DFT results

In the lab, AlAu (phase not stated) shows a formation enthalpy of -77.4 kJ/mol (assumed ordered). the learned potential PET-MAD, at its own relaxed structure and not DFT's predicts that AlAu in Pnma has a V_0 (MLIP-relaxed structure) of 17.34 Å³ per atom, a formation energy from a machine learning potential at its own optimized geometries of -0.400 eV/atom and a MLIP energy above competing phases (MLIP-relaxed structures) of 1 meV atom⁻¹. In experiments on Sr3As2 (phase not stated), the formation enthalpy is -147.3 kcal/mol, or -1.278 eV/atom (298 K). the learned potential PET-MAD, at its own relaxed structure and not DFT's gives Sr3As2 in P-4m2 a V_0 (MLIP-relaxed structure) of 33.58 Å³ per atom, a formation energy from a machine learning potential at its own optimized geometries of -1.283 eV/atom and a MLIP energy above competing phases (MLIP-relaxed structures) of 79 meV atom⁻¹. the learned potential PET-MAD, at its own relaxed structure and not DFT's predicts that Sn2Zn3Ir2 in P6_3/mmc has a V_0 (MLIP-relaxed structure) of 16.83 Å³ per atom, a formation energy from a machine learning potential at its own optimized geometries of -0.099 eV/atom and a MLIP energy above competing phases (MLIP-relaxed structures) of 210 meV atom⁻¹. the learned potential PET-MAD, at its own relaxed structure and not DFT's gives Sc4C5 in I4/mmm a V_0 (MLIP-relaxed structure) of 12.41 Å³ per atom, a formation energy from a machine learning potential at its own optimized geometries of -0.555 eV/atom and a MLIP energy above competing phases (MLIP-relaxed structures) of 25 meV atom⁻¹. the learned potential PET-MAD, at its own relaxed structure and not DFT's predicts that TiGe2N4 in P21/m has a V_0 (MLIP-relaxed structure) of 12.83 Å³ per atom, a formation energy from a machine learning potential at its own optimized geometries of -0.598 eV/atom and a MLIP energy above competing phases (MLIP-relaxed structures) of 77 meV atom⁻¹. the learned potential PET-MAD, at its own relaxed structure and not DFT's gives Sn14Cu11 in P-3 a V_0 (MLIP-relaxed structure) of 23.70 Å³ per atom, a formation energy from a machine learning potential at its own optimized geometries of 0.120 eV/atom and a MLIP energy above competing phases (MLIP-relaxed structures) of 120 meV atom⁻¹. the learned potential PET-MAD, at its own relaxed structure and not DFT's predicts that Zn3B4Sb5 in P1 has a V_0 (MLIP-relaxed structure) of 19.68 Å³ per atom, a formation energy from a machine learning potential at its own optimized geometries of 0.051 eV/atom and a MLIP energy above competing phases (MLIP-relaxed structures) of 114 meV atom⁻¹. the learned potential PET-MAD, at its own relaxed structure and not DFT's predicts that ZrAlLaO5 in Pnma has a V_0 (MLIP-relaxed structure) of 12.91 Å³ per atom, a formation energy from a machine learning potential at its own optimized geometries of -3.550 eV/atom and a MLIP energy above competing phases (MLIP-relaxed structures) of 125 meV atom⁻¹. the learned potential PET-MAD, at its own relaxed structure and not DFT's predicts that W2Al2O9 in Cmc2_1 has a V_0 (MLIP-relaxed structure) of 13.33 Å³ per atom, a formation energy from a machine learning potential at its own optimized geometries of -2.630 eV/atom and a MLIP energy above competing phases (MLIP-relaxed structures) of 62 meV atom⁻¹. the learned potential PET-MAD, at its own relaxed structure and not DFT's predicts that TaCu2O4 in P2 has a V_0 (MLIP-relaxed structure) of 13.29 Å³ per atom, a formation energy from a machine learning potential at its own optimized geometries of -1.697 eV/atom and a MLIP energy above competing phases (MLIP-relaxed structures) of 161 meV atom⁻¹. the learned potential PET-MAD, at its own relaxed structure and not DFT's predicts that Ga4Mo in Cmmm has a V_0 (MLIP-relaxed structure) of 17.93 Å³ per atom, a formation energy from a machine learning potential at its own optimized geometries of 0.172 eV/atom and a MLIP energy above competing phases (MLIP-relaxed structures) of 344 meV atom⁻¹. the learned potential PET-MAD, at its own relaxed structure and not DFT's gives ZrAsP in P4/nmm a V_0 (MLIP-relaxed structure) of 17.81 Å³ per atom, a formation energy from a machine learning potential at its own optimized geometries of -1.013 eV/atom and a MLIP energy above competing phases (MLIP-relaxed structures) of 31 meV atom⁻¹. the learned potential PET-MAD, at its own relaxed structure and not DFT's predicts that Au2Mo3O12 in I-4 has a V_0 (MLIP-relaxed structure) of 16.75 Å³ per atom, a formation energy from a machine learning potential at its own optimized geometries of -1.305 eV/atom and a MLIP energy above competing phases (MLIP-relaxed structures) of 187 meV atom⁻¹. the learned potential PET-MAD, at its own relaxed structure and not DFT's gives IrYB in P2_1/c a V_0 (MLIP-relaxed structure) of 17.23 Å³ per atom, a formation energy from a machine learning potential at its own optimized geometries of -0.830 eV/atom and a MLIP energy above competing phases (MLIP-relaxed structures) of -6 meV atom⁻¹. the learned potential PET-OMATPES, at its own relaxed structure and not DFT's predicts that CoNi2P2 in Pmma has a V_0 (MLIP-relaxed structure) of 13.20 Å³ per atom, a formation energy from a machine learning potential at its own optimized geometries of -0.375 eV/atom and a MLIP energy above competing phases (MLIP-relaxed structures) of 136 meV atom⁻¹. the learned potential PET-MAD, at its own relaxed structure and not DFT's gives Mo3C in Cmcm a V_0 (MLIP-relaxed structure) of 12.92 Å³ per atom, a formation energy from a machine learning potential at its own optimized geometries of 0.149 eV/atom and a MLIP energy above competing phases (MLIP-relaxed structures) of 243 meV atom⁻¹. the learned potential PET-MAD, at its own relaxed structure and not DFT's gives LaLiC2O6 in C2 a V_0 (MLIP-relaxed structure) of 11.42 Å³ per atom, a formation energy from a machine learning potential at its own optimized geometries of -2.285 eV/atom and a MLIP energy above competing phases (MLIP-relaxed structures) of 66 meV atom⁻¹. the learned potential PET-OMATPES, at its own relaxed structure and not DFT's predicts that NiB3 in I4/mmm has a V_0 (MLIP-relaxed structure) of 8.67 Å³ per atom, a formation energy from a machine learning potential at its own optimized geometries of 0.250 eV/atom and a MLIP energy above competing phases (MLIP-relaxed structures) of 373 meV atom⁻¹. the learned potential PET-MAD, at its own relaxed structure and not DFT's gives BiSc2O5 in P21/m a V_0 (MLIP-relaxed structure) of 14.47 Å³ per atom, a formation energy from a machine learning potential at its own optimized geometries of -2.754 eV/atom and a MLIP energy above competing phases (MLIP-relaxed structures) of 80 meV atom⁻¹. the learned potential PET-MAD, at its own relaxed structure and not DFT's gives BiTa3 in P4/nmm a V_0 (MLIP-relaxed structure) of 21.34 Å³ per atom, a formation energy from a machine learning potential at its own optimized geometries of 0.049 eV/atom and a MLIP energy above competing phases (MLIP-relaxed structures) of 49 meV atom⁻¹. the learned potential PET-MAD, at its own relaxed structure and not DFT's gives Zn2Sr2SiN4 in P2_1 a V_0 (MLIP-relaxed structure) of 14.10 Å³ per atom, a formation energy from a machine learning potential at its own optimized geometries of -0.783 eV/atom and a MLIP energy above competing phases (MLIP-relaxed structures) of 84 meV atom⁻¹. the learned potential PET-OMATPES, at its own relaxed structure and not DFT's gives Sn2Mn3 in P-6m2 a V_0 (MLIP-relaxed structure) of 19.48 Å³ per atom, a formation energy from a machine learning potential at its own optimized geometries of -0.070 eV/atom and a MLIP energy above competing phases (MLIP-relaxed structures) of 79 meV atom⁻¹. the learned potential PET-MAD, at its own relaxed structure and not DFT's gives NbTi3As5 in Cmcm a V_0 (MLIP-relaxed structure) of 18.62 Å³ per atom, a formation energy from a machine learning potential at its own optimized geometries of -0.717 eV/atom and a MLIP energy above competing phases (MLIP-relaxed structures) of 201 meV atom⁻¹. the learned potential PET-MAD, at its own relaxed structure and not DFT's gives Rh2SrSe4 in Fd-3m a V_0 (MLIP-relaxed structure) of 24.75 Å³ per atom, a formation energy from a machine learning potential at its own optimized geometries of -0.837 eV/atom and a MLIP energy above competing phases (MLIP-relaxed structures) of 213 meV atom⁻¹. the learned potential PET-OMATPES, at its own relaxed structure and not DFT's predicts that Hf2EuSb2 in I4/mmm has a V_0 (MLIP-relaxed structure) of 26.46 Å³ per atom, a formation energy from a machine learning potential at its own optimized geometries of -0.641 eV/atom and a MLIP energy above competing phases (MLIP-relaxed structures) of 185 meV atom⁻¹. the learned potential PET-MAD, at its own relaxed structure and not DFT's predicts that Sc6Ge in P21 has a V_0 (MLIP-relaxed structure) of 23.20 Å³ per atom, a formation energy from a machine learning potential at its own optimized geometries of -0.297 eV/atom and a MLIP energy above competing phases (MLIP-relaxed structures) of 61 meV atom⁻¹. the learned potential PET-OMATPES, at its own relaxed structure and not DFT's predicts that PtNiS2 in C2/m has a V_0 (MLIP-relaxed structure) of 16.41 Å³ per atom, a formation energy from a machine learning potential at its own optimized geometries of -0.298 eV/atom and a MLIP energy above competing phases (MLIP-relaxed structures) of 196 meV atom⁻¹. When Sr3P2 (phase not stated) is measured, the formation enthalpy is -152 kcal/mol (298 K). the learned potential PET-MAD, at its own relaxed structure and not DFT's predicts that Sr3P2 in Immm has a V_0 (MLIP-relaxed structure) of 38.07 Å³ per atom, a formation energy from a machine learning potential at its own optimized geometries of -1.198 eV/atom and a MLIP energy above competing phases (MLIP-relaxed structures) of 89 meV atom⁻¹. the learned potential PET-MAD, at its own relaxed structure and not DFT's gives RuMgSb in P4/nmm a V_0 (MLIP-relaxed structure) of 19.47 Å³ per atom, a formation energy from a machine learning potential at its own optimized geometries of -0.355 eV/atom and a MLIP energy above competing phases (MLIP-relaxed structures) of -22 meV atom⁻¹. the learned potential PET-MAD, at its own relaxed structure and not DFT's predicts that Pd2CaSeO6 in P2_1/m has a V_0 (MLIP-relaxed structure) of 12.40 Å³ per atom, a formation energy from a machine learning potential at its own optimized geometries of -1.152 eV/atom and a MLIP energy above competing phases (MLIP-relaxed structures) of 169 meV atom⁻¹. the learned potential PET-MAD, at its own relaxed structure and not DFT's predicts that Ba3WP4 in P-421c has a V_0 (MLIP-relaxed structure) of 30.16 Å³ per atom, a formation energy from a machine learning potential at its own optimized geometries of -1.014 eV/atom and a MLIP energy above competing phases (MLIP-relaxed structures) of 79 meV atom⁻¹. the learned potential PET-MAD, at its own relaxed structure and not DFT's gives ScBiO2 in R-3m a V_0 (MLIP-relaxed structure) of 15.79 Å³ per atom, a formation energy from a machine learning potential at its own optimized geometries of -2.581 eV/atom and a MLIP energy above competing phases (MLIP-relaxed structures) of 109 meV atom⁻¹.